Computed values

| compound | symmetry | functional | remark | net magnetization [Bohr magnetons per atom] |
|---|---|---|---|---|
| Ba5Ta2O10 | Cm | DFT (r2SCAN) | - | 0.00 |
| SrCu2GeS4 | I222 | DFT (r2SCAN) | - | 0.00 |
| Bi(IO3)2Cl | P-3 | vdW-DF3-opt2 | - | 0.00 |
| SrMgNi4 | F-43m | DFT (r2SCAN) | - | 0.24 |
| Rh6SiAsP | Imm2 | DFT (r2SCAN) | - | 0.00 |
| BaLa4Y5 | P-6m2 | DFT (PBE) | - | 0.03 |
| ZnSO4·H2O | C2/c | DFT (r2SCAN) | - | 0.00 |
| CaSiF6 | R-3 | DFT (r2SCAN) | - | 0.00 |
| LaCoSi | P4/nmm | r2SCAN+rVV10 | the magnetic order is undecided | 0.00 |
| DyRu2CP | Cmcm | DFT (r2SCAN) | 4f moments left out | 0.00 |
| U2SiSb | C2/m | DFT (r2SCAN) | the magnetic order is undecided | 0.00 |
| U2NiC2 | I4/mmm | DFT (r2SCAN) | - | 0.00 |